Computed values

- Zn2Hg2CdSe5 (Imm2): SG4 (remark: doubtful: it includes the strain energy of another functional's geometry) ΔH_f -0.41 eV atom⁻¹
- Sc2As (P4/nmm): DFT (PBEsol) ΔH_f -1.04 eV atom⁻¹
- pseudolyonsite (V2Cu3O8): DFT (r2SCAN) (remark: not the ground state) ΔH_f -1.71 eV atom⁻¹
- Hg4ZnSe2Te3 (Cm): optB88-vdW (remark: doubtful: it includes the strain energy of another functional's geometry) ΔH_f -0.24 eV atom⁻¹
- V5Sb4 (I4/m): optPBE-vdW (remark: doubtful: it includes the strain energy of another functional's geometry) ΔH_f -0.09 eV atom⁻¹
- Ti3ZrS4Se4 (Cm): r²SCAN+D3(BJ) ΔH_f -1.50 eV atom⁻¹
- GeSbSe (C2/m), 2D form, 1L: vdW-DF3-opt1 (remark: doubtful: it includes the strain energy of another functional's geometry) ΔH_f 0.08 eV atom⁻¹
- SnHfO4 (P2/c): hybrid DFT (HSE06) ΔH_f -2.63 eV atom⁻¹